First-principles data

* c-Si, Bi_Si–C_Si, defect charge +1, point group C3v: RPBE at r2SCAN's lattice mean bond length d_C–Si from the defect C to its 3 nearest Si atoms (64-atom host supercell, 1×1×1 k-mesh) 1.988 Å